Cl1 Cs1 (Pm-3m), under biaxial strain of -1.5% in the (110) plane / PET-OMAD-S (machine-learned potential) / frequency of the lowest Γ-point optical mode (negative values denote imaginary frequencies): 88.23 cm⁻¹
ScTlSe2 (R-3m), -3.6% uniaxial strain along [0001] / PBEsol / frequency of the lowest Γ-point optical mode (negative values denote imaginary frequencies): 56.15 cm⁻¹
As2 B3 P1 (Imm2), under biaxial strain of +2.4% in the (100) plane / GFN1-xTB (tight binding) / frequency of the lowest Γ-point optical mode (negative values denote imaginary frequencies): 171.7 cm⁻¹
Cl2 Mg1 (P42/mnm), under biaxial strain of -1% in the (001) plane / PBE / frequency of the lowest Γ-point optical mode (negative values denote imaginary frequencies): 36.97 cm⁻¹ / relative permittivity εr (electronic contribution, averaged over directions): 2.988 / orientationally averaged refractive index in the long-wavelength limit: 1.728 / birefringence n∥ − n⊥ relative to the optic axis: 0.012 [expt.: unstrained Cl2 Mg1 (chloromagnesite): refractive index 1.675 (at 589 nm, single tabulated index)]